{"formula": "Ti4TaAl5", "sg": "P4/mmm", "xc": "MS-PBEl", "DOS near E_F (about ±0.2 eV) [states/eV per atom]": 0.731}
{"formula": "TiIrP", "sg": "P31m", "case": "Te-for-P substitution (TeP) (9-fold site), on 1 of 9 sublattice sites", "xc": "HSE06", "remark": "doubtful: it includes the strain energy of another functional's geometry", "ΔE_sub [eV]": 2.74}
{"formula": "Hf2CrSi2", "sg": "P4/mbm", "xc": "LDA", "theoretical E_g [eV]": 0.00}
{"formula": "TiCu4", "sg": "Pnma", "xc": "HSE06", "theoretical E_g [eV]": 0.00}